Simulation summary

compound	symmetry	system	measured	theory	result
Pb2TeSeO6	Pm	-1% uniaxial strain along [010]	-	PBEsol	longest O bond length in the first coordination shell 1.899 Å; average strain perpendicular to the loading direction 0.273 %
cubic PbTe	Fm-3m, No. 225	P = 4 GPa	PbTe (Fm-3m) at ambient pressure: Poisson's ratio 0.28 (300 K, from measured sound speeds, ultrasonic pulse-echo), transverse speed of sound 1559 m/s; PbTe (NaCl type, Fm-3m) at ambient pressure: longitudinal speed of sound 2900 m/s; PbTe (cubic, Fm-3m) at ambient pressure: Debye temperature 125 K (single crystal)	WC	Voigt-Reuss-Hill Poisson ratio ν_VRH 0.285; polycrystalline longitudinal sound velocity 3.537 km/s; transverse wave speed c_T in a polycrystalline solid 1.939 km/s; Debye temperature from elastic wave velocities 204.1 K